Relaxed structures from a DFT study of Ge on Si's site at the perfect 60° dislocation in Si (Fd-3m)

They can include metastable forms and reference structures, such as a clean host or a free molecule. Learned potentials proposed many of the starting structures, and made any amorphous part.

The defect in the dipole's cell (GeSi575, charge +2), relaxed in r2SCAN:
576
Lattice="18.2425 -18.9558 -1.0481 21.6862 18.9558 0.6063 0 0 15.3992" pbc="T T T"
Si 23.814 -0.407 -0.176
Si 25.953 0.433 -0.186
Si 17.626 -2.759 -0.067
Si 19.82 -16.201 0.005
Si 22.105 -15.402 0.018
Si 20.048 -6.723 0.046
Si 22.26 -5.929 0.045
Si 15.473 -3.595 -0.001
Si 22.102 -3.562 -0.036
Si 24.312 -2.744 -0.015
Si 15.475 -15.435 0.057
Si 15.634 -13.083 0.13
Si 22.273 -13.034 0.068
Si 17.84 -12.253 0.083
Si 24.547 -12.271 0.109
Si 17.89 -9.892 0.102
Si 24.594 -9.876 0.106
Si 20.101 -9.088 0.077
Si 13.499 -6.832 0.141
Si 26.842 -6.651 0.12
Si 15.642 -5.948 0.079
Si 29.092 -3.308 0.138
Si 11.299 -3.171 0.137
Si 13.54 -9.15 0.169
Si 26.85 -9.076 0.165
Si 29.095 -5.761 0.184
Si 11.34 -9.882 0.34
Si 31.536 -2.639 0.347
Si 10.893 -0.924 0.326
Si 32.233 -0.333 0.45
Si 9.129 -6.137 0.477
Si 38.795 -0.425 0.508
Si 34.505 0.394 0.513
Si 6.914 -6.782 0.604
Si 9.146 -3.853 0.59
Si 34.942 2.73 0.721
Si 4.995 -2.742 0.755
Si 30.794 3.838 0.887
Si 33.023 6.769 0.873
Si 5.436 -0.407 0.965
Si 7.71 0.315 1.035
Si 1.143 0.411 0.969
Si 30.808 6.123 1.001
Si 8.4 2.624 1.13
Si 28.597 9.868 1.138
Si 29.042 0.912 1.18
Si 28.64 3.16 1.342
Si 10.842 3.293 1.34
Si 10.841 5.745 1.294
Si 26.437 6.821 1.339
Si 13.086 9.06 1.313
Si 26.396 9.138 1.31
Si 24.303 13.07 1.347
Si 17.676 5.912 1.435
Si 24.295 5.933 1.4
Si 13.094 6.635 1.359
Si 19.888 6.707 1.434
Si 19.836 9.072 1.401
Si 15.343 9.86 1.373
Si 22.047 9.877 1.376
Si 22.097 12.238 1.395
Si 15.39 12.255 1.37
Si 17.664 13.019 1.41
Si 24.463 15.422 1.42
Si 15.622 2.727 1.496
Si 22.311 2.744 1.547
Si 17.833 3.546 1.518
Si 24.465 3.579 1.479
Si 17.832 15.388 1.459
Si 20.118 16.187 1.472
Si 13.975 -0.452 1.67
Si 20.534 -0.414 1.729
Si 16.116 0.39 1.661
Si 22.712 0.401 1.739
Si 27.181 -0.301 1.761
Si 18.752 -15.401 1.94
Si 18.752 -3.567 1.875
Si 25.542 -3.502 1.942
Si 14.375 -2.802 1.917
Si 20.94 -2.762 1.866
Si 16.516 -16.239 1.964
Si 18.928 -13.04 1.999
Si 21.167 -12.239 1.993
Si 21.22 -9.87 2.003
Si 16.795 -9.098 2.031
Si 23.458 -9.082 2.02
Si 16.737 -6.743 2.006
Si 23.42 -6.702 1.982
Si 18.923 -5.929 1.962
Si 25.654 -5.886 2.021
Si 12.361 -3.904 2.044
Si 27.784 -2.613 2
Si 14.573 -12.263 2.062
Si 14.611 -9.926 2.092
Si 27.974 -9.922 2.109
Si 30.228 -6.622 2.134
Si 12.436 -6.186 2.116
Si 32.518 -5.884 2.242
Si 10.236 -9.161 2.301
Si 32.638 -3.498 2.28
Si 34.986 -2.764 2.343
Si 31.169 0.706 2.27
Si 10.23 -6.862 2.365
Si 35.502 -0.433 2.435
Si 5.866 -5.961 2.55
Si 8.129 -2.945 2.547
Si 37.769 0.378 2.451
Si 5.943 -3.636 2.652
Si 33.951 3.613 2.662
Si 10.847 -0.891 2.771
Si 31.748 2.932 2.757
Si 34.053 5.943 2.772
Si 2.191 -0.396 2.896
Si 4.477 0.407 2.932
Si 8.57 -0.663 2.956
Si 4.953 2.745 2.992
Si 29.715 6.828 2.973
Si 29.697 9.13 3.036
Si 7.299 3.467 3.057
Si 7.42 5.858 3.091
Si 27.548 6.05 3.247
Si 9.709 6.6 3.196
Si 11.962 9.901 3.22
Si 25.307 9.937 3.227
Si 12.149 2.628 3.32
Si 14.285 5.878 3.305
Si 16.52 6.69 3.346
Si 23.191 6.725 3.322
Si 16.481 9.071 3.308
Si 23.135 9.081 3.296
Si 18.72 9.857 3.325
Si 18.773 12.227 3.333
Si 25.345 12.263 3.261
Si 21.013 13.028 3.329
Si 25.561 2.792 3.424
Si 14.397 3.496 3.384
Si 27.649 3.726 3.372
Si 21.006 5.914 3.367
Si 21.193 15.39 3.388
Si 23.435 16.222 3.37
Si 12.691 0.31 3.499
Si 18.993 2.747 3.465
Si 21.179 3.555 3.452
Si 17.218 -0.421 3.629
Si 19.384 0.399 3.624
Si 23.923 -0.393 3.685
Si 26.091 0.483 3.687
Si 15.483 -3.6 3.845
Si 22.107 -3.555 3.812
Si 11.22 -2.991 3.85
Si 17.633 -2.765 3.789
Si 24.325 -2.742 3.837
Si 19.82 -16.197 3.856
Si 15.46 -15.435 3.894
Si 22.101 -15.395 3.867
Si 22.272 -13.029 3.917
Si 17.838 -12.254 3.931
Si 20.101 -9.086 3.925
Si 20.05 -6.72 3.892
Si 15.641 -5.955 3.935
Si 22.264 -5.924 3.893
Si 15.628 -13.08 3.969
Si 24.545 -12.266 3.956
Si 17.889 -9.892 3.95
Si 24.593 -9.874 3.954
Si 13.543 -9.183 4.048
Si 26.849 -9.076 4.014
Si 13.511 -6.872 4.045
Si 26.839 -6.652 3.968
Si 29.09 -5.765 4.03
Si 29.079 -3.316 3.98
Si 11.336 -9.906 4.196
Si 31.504 -2.645 4.186
Si 32.061 -0.309 4.208
Si 9.138 -6.092 4.314
Si 34.403 0.405 4.321
Si 6.924 -6.755 4.446
Si 9.138 -3.795 4.415
Si 38.807 -0.431 4.363
Si 5.019 -2.744 4.621
Si 34.919 2.73 4.556
Si 33.012 6.742 4.731
Si 1.133 0.417 4.814
Si 30.798 3.782 4.762
Si 5.537 -0.419 4.855
Si 30.798 6.079 4.863
Si 7.88 0.294 4.972
Si 8.433 2.63 4.991
Si 28.6 9.893 4.982
Si 10.847 5.75 5.149
Si 26.425 6.86 5.134
Si 26.393 9.17 5.131
Si 10.857 3.301 5.198
Si 24.296 5.941 5.244
Si 13.098 6.637 5.21
Si 13.088 9.061 5.165
Si 15.344 9.859 5.225
Si 22.048 9.876 5.228
Si 22.098 12.239 5.247
Si 15.392 12.251 5.222
Si 24.308 13.066 5.208
Si 15.61 2.727 5.343
Si 28.716 2.978 5.327
Si 24.453 3.585 5.335
Si 17.672 5.908 5.286
Si 19.886 6.704 5.287
Si 19.835 9.071 5.253
Si 17.666 13.014 5.261
Si 17.836 15.38 5.31
Si 24.477 15.421 5.282
Si 20.118 16.183 5.32
Si 22.303 2.75 5.391
Si 17.828 3.54 5.368
Si 13.841 -0.498 5.494
Si 16.01 0.378 5.497
Si 20.548 -0.414 5.558
Si 22.715 0.406 5.553
Si 18.757 -3.57 5.728
Si 20.943 -2.762 5.716
Si 27.244 -0.324 5.68
Si 16.503 -16.235 5.807
Si 18.745 -15.404 5.789
Si 18.924 -13.042 5.849
Si 21.164 -12.242 5.844
Si 23.416 -6.706 5.833
Si 18.931 -5.93 5.813
Si 12.288 -3.737 5.806
Si 25.54 -3.51 5.795
Si 14.376 -2.806 5.755
Si 14.591 -12.276 5.917
Si 21.217 -9.873 5.853
Si 16.801 -9.096 5.882
Si 23.456 -9.086 5.87
Si 16.746 -6.74 5.857
Si 12.387 -6.061 5.932
Si 25.652 -5.893 5.873
Si 27.788 -2.642 5.858
Si 14.628 -9.95 5.952
Si 27.975 -9.916 5.959
Si 30.228 -6.615 5.983
Si 10.239 -9.143 6.141
Si 32.517 -5.873 6.087
Si 32.639 -3.483 6.12
Si 10.221 -6.841 6.204
Si 34.985 -2.759 6.185
Si 35.461 -0.421 6.244
Si 31.368 0.649 6.222
Si 37.748 0.382 6.281
Si 5.883 -5.956 6.405
Si 8.19 -2.945 6.421
Si 29.09 0.877 6.407
Si 5.987 -3.627 6.515
Si 33.993 3.622 6.525
Si 31.807 2.932 6.63
Si 34.07 5.948 6.627
Si 2.172 -0.392 6.726
Si 4.439 0.419 6.742
Si 4.952 2.75 6.833
Si 29.707 6.849 6.813
Si 8.77 -0.72 6.913
Si 7.299 3.483 6.897
Si 7.419 5.868 6.936
Si 29.7 9.148 6.876
Si 9.709 6.607 7.044
Si 27.576 3.891 7.133
Si 27.501 6.173 7.061
Si 23.141 9.083 7.147
Si 11.963 9.906 7.069
Si 25.325 9.914 7.086
Si 25.363 12.25 7.116
Si 12.151 2.597 7.179
Si 14.393 3.486 7.238
Si 14.282 5.87 7.158
Si 21.013 5.913 7.217
Si 16.517 6.686 7.197
Si 23.199 6.728 7.173
Si 16.479 9.066 7.159
Si 18.717 9.855 7.176
Si 18.77 12.224 7.185
Si 21.009 13.025 7.179
Si 21.186 15.386 7.237
Si 23.422 16.225 7.213
Si 18.995 2.746 7.314
Si 25.562 2.788 7.262
Si 21.183 3.552 7.304
Si 17.218 -0.417 7.444
Si 12.754 0.285 7.422
Si 23.821 -0.405 7.519
Si 19.397 0.398 7.454
Si 25.961 0.438 7.509
Si 17.625 -2.759 7.632
Si 19.821 -16.201 7.705
Si 22.106 -15.402 7.717
Si 20.048 -6.722 7.745
Si 22.261 -5.927 7.745
Si 15.472 -3.595 7.699
Si 22.103 -3.561 7.663
Si 24.314 -2.742 7.684
Si 15.475 -15.435 7.756
Si 15.634 -13.083 7.83
Si 22.274 -13.033 7.767
Si 17.84 -12.252 7.783
Si 24.548 -12.27 7.808
Si 17.89 -9.891 7.802
Si 24.594 -9.875 7.805
Si 20.101 -9.087 7.777
Si 13.498 -6.832 7.84
Si 26.843 -6.65 7.819
Si 15.642 -5.948 7.779
Si 29.095 -3.308 7.838
Si 11.299 -3.171 7.837
Si 13.539 -9.15 7.869
Si 26.851 -9.075 7.865
Si 29.096 -5.761 7.884
Si 11.339 -9.881 8.04
Si 31.537 -2.638 8.047
Si 10.892 -0.924 8.026
Si 32.228 -0.329 8.143
Si 9.129 -6.137 8.177
Si 38.797 -0.426 8.206
Si 34.502 0.394 8.211
Si 6.914 -6.783 8.304
Si 9.145 -3.853 8.29
Si 34.942 2.729 8.421
Si 4.996 -2.743 8.455
Si 30.792 3.841 8.587
Si 33.023 6.769 8.573
Si 5.437 -0.407 8.665
Si 7.71 0.315 8.734
Si 1.145 0.411 8.668
Si 30.807 6.125 8.7
Si 8.4 2.623 8.83
Si 28.597 9.868 8.838
Si 29.045 0.91 8.854
Si 28.639 3.158 9.038
Si 10.842 3.293 9.039
Si 10.841 5.745 8.994
Si 26.437 6.821 9.036
Si 13.087 9.06 9.013
Si 26.396 9.139 9.008
Si 24.303 13.069 9.047
Si 17.676 5.912 9.134
Si 24.295 5.934 9.1
Si 13.094 6.635 9.059
Si 19.888 6.707 9.134
Si 19.835 9.072 9.101
Si 15.343 9.86 9.073
Si 22.047 9.877 9.076
Si 22.097 12.238 9.094
Si 15.39 12.254 9.069
Si 17.664 13.018 9.109
Si 24.463 15.421 9.12
Si 15.622 2.727 9.195
Si 22.31 2.745 9.246
Si 17.833 3.546 9.217
Si 24.463 3.58 9.18
Si 17.833 15.387 9.158
Si 20.118 16.186 9.171
Si 13.975 -0.452 9.37
Si 20.535 -0.414 9.425
Si 16.116 0.39 9.361
Si 22.713 0.401 9.434
Si 27.183 -0.299 9.455
Si 18.753 -15.401 9.639
Si 18.752 -3.567 9.574
Si 25.543 -3.501 9.641
Si 14.375 -2.802 9.617
Si 20.94 -2.762 9.565
Si 16.517 -16.239 9.662
Si 18.929 -13.04 9.698
Si 21.167 -12.239 9.692
Si 21.22 -9.87 9.702
Si 16.796 -9.098 9.731
Si 23.458 -9.082 9.719
Si 16.737 -6.743 9.706
Si 23.42 -6.702 9.682
Si 18.923 -5.929 9.661
Si 25.655 -5.886 9.72
Si 12.361 -3.904 9.743
Si 27.785 -2.612 9.698
Si 14.574 -12.263 9.761
Si 14.611 -9.925 9.791
Si 27.974 -9.922 9.809
Si 30.229 -6.622 9.833
Si 12.436 -6.186 9.816
Si 32.519 -5.884 9.941
Si 10.236 -9.16 10.001
Si 32.639 -3.498 9.979
Si 34.987 -2.765 10.042
Si 31.169 0.707 9.965
Si 10.23 -6.861 10.064
Si 35.506 -0.434 10.13
Si 37.771 0.378 10.147
Si 5.866 -5.962 10.25
Si 8.129 -2.945 10.246
Si 5.943 -3.636 10.352
Si 33.951 3.614 10.361
Si 10.847 -0.891 10.471
Si 31.748 2.933 10.455
Si 34.054 5.944 10.471
Si 2.191 -0.396 10.595
Si 4.477 0.407 10.632
Si 8.569 -0.663 10.655
Si 4.953 2.744 10.691
Si 29.716 6.828 10.674
Si 29.697 9.13 10.736
Si 7.299 3.467 10.757
Si 7.42 5.858 10.79
Si 27.547 6.052 10.943
Si 9.709 6.6 10.895
Si 11.962 9.901 10.919
Si 25.308 9.935 10.926
Si 12.149 2.628 11.02
Si 14.285 5.878 11.005
Si 16.52 6.69 11.046
Si 23.191 6.725 11.022
Si 16.481 9.07 11.008
Si 23.135 9.081 10.996
Si 18.72 9.857 11.025
Si 18.773 12.227 11.033
Si 25.346 12.262 10.96
Si 21.013 13.028 11.028
Si 25.56 2.792 11.124
Si 14.397 3.495 11.084
Si 27.646 3.729 11.064
Si 21.006 5.914 11.066
Si 21.193 15.39 11.088
Si 23.435 16.221 11.07
Si 12.692 0.31 11.199
Si 18.993 2.747 11.164
Si 21.18 3.555 11.152
Si 17.22 -0.421 11.328
Si 19.387 0.399 11.323
Si 23.919 -0.395 11.38
Si 26.086 0.481 11.38
Si 15.483 -3.599 11.544
Si 22.106 -3.556 11.511
Si 11.22 -2.991 11.55
Si 17.634 -2.764 11.489
Si 24.323 -2.743 11.535
Si 19.819 -16.197 11.556
Si 15.462 -15.434 11.592
Si 22.101 -15.395 11.566
Si 22.271 -13.029 11.616
Si 17.839 -12.253 11.63
Si 17.889 -9.891 11.65
Si 20.102 -9.087 11.625
Si 20.05 -6.72 11.592
Si 15.642 -5.954 11.634
Si 22.264 -5.924 11.593
Si 15.629 -13.079 11.668
Si 24.545 -12.267 11.655
Si 24.593 -9.874 11.653
Si 13.544 -9.181 11.747
Si 26.849 -9.077 11.713
Si 13.512 -6.871 11.744
Si 26.838 -6.653 11.668
Si 29.09 -5.766 11.729
Si 29.079 -3.316 11.678
Si 11.338 -9.903 11.895
Si 31.505 -2.645 11.886
Si 32.071 -0.313 11.899
Si 9.138 -6.092 12.014
Si 34.41 0.405 12.016
Si 6.924 -6.756 12.146
Si 9.138 -3.795 12.115
Si 38.806 -0.431 12.063
Si 5.019 -2.744 12.321
Si 34.921 2.731 12.253
Si 33.014 6.745 12.431
Si 1.132 0.417 12.513
Si 30.802 3.784 12.461
Si 5.537 -0.419 12.555
Si 30.801 6.081 12.563
Si 7.88 0.294 12.672
Si 8.433 2.63 12.691
Si 28.6 9.892 12.682
Si 10.847 5.75 12.848
Si 26.425 6.858 12.834
Si 26.394 9.169 12.83
Si 10.857 3.301 12.898
Si 24.296 5.94 12.944
Si 13.098 6.637 12.91
Si 13.088 9.061 12.864
Si 15.344 9.859 12.925
Si 22.048 9.877 12.928
Si 22.098 12.239 12.947
Si 15.392 12.251 12.922
Si 24.308 13.066 12.908
Si 15.611 2.726 13.042
Si 28.714 3.001 13.019
Si 24.454 3.585 13.035
Si 17.672 5.908 12.986
Si 19.887 6.704 12.987
Si 19.835 9.071 12.953
Si 17.666 13.014 12.96
Si 17.836 15.381 13.01
Si 24.477 15.421 12.982
Si 20.118 16.183 13.02
Si 22.303 2.749 13.091
Si 17.829 3.539 13.068
Si 13.842 -0.498 13.193
Si 16.011 0.378 13.196
Si 20.549 -0.414 13.258
Si 22.716 0.406 13.253
Si 18.757 -3.57 13.428
Si 20.943 -2.762 13.415
Si 27.204 -0.351 13.375
Si 16.502 -16.235 13.506
Si 18.745 -15.404 13.488
Si 18.923 -13.043 13.548
Si 21.164 -12.243 13.543
Si 23.413 -6.709 13.533
Si 18.931 -5.929 13.512
Si 12.288 -3.737 13.506
Si 25.533 -3.519 13.494
Si 14.377 -2.806 13.455
Si 14.594 -12.274 13.616
Si 21.216 -9.874 13.552
Si 16.802 -9.095 13.582
Si 23.454 -9.089 13.57
Si 16.746 -6.74 13.556
Si 12.388 -6.061 13.632
Si 25.648 -5.899 13.573
Si 27.78 -2.655 13.555
Si 14.63 -9.948 13.651
Si 27.974 -9.917 13.658
Si 30.228 -6.615 13.682
Si 10.24 -9.143 13.841
Si 32.517 -5.873 13.787
Si 32.639 -3.483 13.82
Si 10.221 -6.841 13.904
Si 34.985 -2.759 13.885
Si 35.461 -0.421 13.944
Si 31.416 0.652 13.919
Si 37.748 0.382 13.981
Si 5.883 -5.956 14.105
Si 8.19 -2.945 14.12
Ge 29.1 0.846 14.087
Si 5.987 -3.627 14.215
Si 34 3.628 14.222
Si 31.817 2.938 14.327
Si 34.074 5.952 14.326
Si 2.171 -0.392 14.426
Si 4.439 0.419 14.442
Si 4.951 2.75 14.533
Si 29.706 6.847 14.513
Si 8.77 -0.72 14.613
Si 7.298 3.482 14.597
Si 7.419 5.868 14.635
Si 29.7 9.147 14.577
Si 9.708 6.606 14.744
Si 27.576 3.892 14.835
Si 27.5 6.173 14.764
Si 23.141 9.083 14.847
Si 11.963 9.906 14.769
Si 25.325 9.912 14.786
Si 25.363 12.25 14.816
Si 12.151 2.597 14.879
Si 14.393 3.486 14.937
Si 14.282 5.87 14.857
Si 21.014 5.913 14.917
Si 16.517 6.686 14.897
Si 23.2 6.728 14.873
Si 16.479 9.066 14.858
Si 18.717 9.855 14.875
Si 18.77 12.224 14.884
Si 21.009 13.025 14.878
Si 21.185 15.387 14.937
Si 23.422 16.225 14.912
Si 18.996 2.746 15.014
Si 25.564 2.785 14.96
Si 21.184 3.552 15.005
Si 17.219 -0.417 15.143
Si 12.754 0.285 15.122
Si 19.398 0.398 15.154
